Relaxed structures from a DFT study of the recoil ejection of SiF from the surface of β-Si3N4(0001) with 6.0 NH2 and 6.0 NH per nm², then modified (NH2 replaced by F: 0.7 per nm²)

They can include metastable forms, forms that only their symmetry keeps from distorting, and reference structures, such as a clean host or a free molecule. Many lattices were held, and may come from another functional. Learned potentials proposed many of the starting structures, and made any amorphous part.

A slab (1 F, 43 H, 68 N and 45 Si atoms), relaxed in r2SCAN with the first 60 atoms held:
157
Lattice="13.1581 0 0 -6.5791 11.3953 0 0 0 23.3" pbc="T T F"
H 10.907 0.976 2
H 6.859 1.361 2
H 1.971 1.461 2
H 4.328 4.775 2
H 0.28 5.159 2
H 8.55 5.26 2
H -2.251 8.573 2
H 6.859 8.958 2
H 1.971 9.058 2
H 4.546 1.866 2.36
H -0.657 2.727 2.36
H 9.269 3.005 2.359
H -2.033 5.664 2.36
H 5.922 6.525 2.36
H 2.689 6.803 2.359
H 4.546 9.463 2.36
H -0.657 10.323 2.36
H -3.89 10.602 2.359
N 8.772 0 3.197
Si 10.487 0.212 3.197
Si 7.731 1.379 3.197
Si 1.52 2.207 3.197
N -0.203 2.392 3.197
N 4.609 2.426 3.197
N 8.752 2.779 3.197
N 2.193 3.798 3.197
Si 3.908 4.011 3.197
Si 1.152 5.177 3.197
Si 8.099 6.006 3.197
N -1.97 6.225 3.197
N 6.376 6.191 3.197
N 2.173 6.577 3.197
N -4.386 7.597 3.197
Si -2.672 7.809 3.197
Si 7.731 8.975 3.197
Si 1.52 9.804 3.197
N -0.203 9.989 3.197
N 4.609 10.023 3.197
N -4.406 10.375 3.197
N 4.386 0 4.649
N 10.985 1.02 4.649
N 1.97 1.372 4.649
N 6.783 1.406 4.649
Si 5.059 1.591 4.649
Si -1.152 2.42 4.649
Si 9.251 3.586 4.649
N -2.193 3.799 4.649
N 4.406 4.818 4.649
N 0.203 5.205 4.649
N 8.549 5.171 4.649
Si -1.52 5.389 4.649
Si 5.427 6.218 4.649
Si 2.672 7.384 4.649
N 4.386 7.597 4.649
N -2.173 8.617 4.649
N 1.97 8.969 4.649
N 6.782 9.003 4.649
Si 5.059 9.188 4.649
Si -1.152 10.017 4.649
Si -3.908 11.183 4.649
Si 10.493 0.199 6.103
Si 7.738 1.387 6.103
Si 1.504 2.209 6.103
N -0.221 2.392 6.096
N 4.619 2.413 6.095
N 8.755 2.794 6.095
N 2.193 3.799 6.131
Si 3.915 3.997 6.103
Si 1.16 5.19 6.103
Si 8.086 6.014 6.089
N -1.96 6.213 6.096
N 6.36 6.188 6.098
N 2.181 6.593 6.096
N -4.386 7.603 6.124
Si -2.664 7.799 6.102
Si 7.737 8.992 6.102
Si 1.506 9.804 6.103
N -0.22 9.983 6.095
N 4.619 10.009 6.095
N -4.4 10.393 6.096
N 2.194 11.393 6.127
N 8.549 5.187 7.536
N 10.986 1.005 7.555
N 1.952 1.379 7.557
N 6.794 1.408 7.553
Si 5.077 1.585 7.556
Si -1.167 2.407 7.559
Si 9.242 3.6 7.556
N 4.412 4.798 7.559
N 0.215 5.218 7.557
Si -1.505 5.382 7.555
Si 5.417 6.2 7.563
Si 2.67 7.401 7.56
N -2.168 8.597 7.559
N 1.955 8.974 7.557
N 6.795 9.016 7.556
Si 5.074 9.186 7.56
Si -1.162 10.004 7.559
Si -3.912 11.202 7.558
N -2.194 11.393 7.649
N 10.962 3.799 7.652
N 4.392 7.594 7.659
N -0.158 2.413 8.936
N 4.566 2.452 8.935
N 8.713 2.749 8.929
N -2.022 6.252 8.935
N 2.172 6.525 8.938
N -0.158 10.009 8.941
N 4.564 10.06 8.935
N -4.411 10.328 8.94
Si 10.472 0.238 9.026
Si 7.717 1.371 9.024
Si 1.536 2.208 9.023
Si 3.898 4.022 9.024
Si 1.145 5.162 9.02
Si 8.119 6.031 8.967
N 6.43 6.195 8.952
Si -2.682 7.828 9.024
Si 7.719 8.968 9.021
Si 1.54 9.809 9.021
N 8.768 0.006 9.179
N 2.191 3.798 9.183
N -4.388 7.601 9.166
H 4.17 1.817 9.631
H -0.519 3.06 9.639
H 2.929 6.481 9.625
H 6.099 6.888 9.629
H 4.155 9.427 9.627
H -3.658 10.29 9.63
H -0.493 10.696 9.622
H 9.347 2.859 9.718
H -2.297 5.621 9.683
F 8.607 5.207 10.264
N 10.919 1.119 10.439
N 6.72 1.285 10.432
N 2.092 1.381 10.432
N 4.334 4.92 10.432
N 0.152 5.109 10.436
N -2.251 8.715 10.436
N 6.724 8.875 10.425
N 2.103 8.981 10.427
H 1.774 0.431 10.581
H 11.903 1.285 10.606
H 6.09 2.063 10.588
H 5.319 5.102 10.586
H -0.442 5.909 10.614
H 1.793 8.027 10.568
H -1.274 8.942 10.575
H 6.056 9.618 10.588
H 10.441 0.832 11.285
H 7.235 1.066 11.278
H 2.055 1.925 11.286
H 3.88 4.61 11.283
H 0.654 4.842 11.276
H -2.695 8.401 11.292
H 7.203 8.601 11.276
H 2.053 9.521 11.284
